When ZrIr (Cmcm, No. 63) is calculated with r2SCAN, the formation energy is -0.94 eV per atom.

When Ce2RuIr3 (R-3m, No. 166) (spin-unpolarized) is calculated with r2SCAN, the formation energy is -0.69 eV per atom.